Computed values

| Formula | Symmetry | System | Theory | Remark | Result | measured |
|---|---|---|---|---|---|---|
| Li3Fe2Si2O8 | Pc | - | PBE+U | - | largest single-site spin moment (m_max) 4.250 μ_B | - |
| orthorhombic MoNbO₅ | Amm2 | +2% biaxial strain in the (010) plane | PBEsol | doubtful | largest single-site spin moment (m_max) 0.000 μ_B; E_strain 12.23 meV/atom | - |
| monoclinic BiNiO₅Pb | C2/m | - | r2SCAN | - | largest single-site spin moment (m_max) 1.680 μ_B | - |
| rhodochrosite (manganese carbonate) | R3̄c | spins ferromagnetic | rSCAN | - | largest single-site spin moment (m_max) 4.336 μ_B | MnCO3 (calcite, R-3c): ordered moment 5 μB (for Mn) |